Simulation summary

- Co5PdS8 in F-43m: DFT-r2SCAN wavelength (dip in reflectance) 390 nm, reflectance (dip in reflectance) 38 %
- CoCr2Rh in I4/mmm: DFT-r2SCAN wavelength (dip in reflectance) 490 nm, reflectance (dip in reflectance) 57 %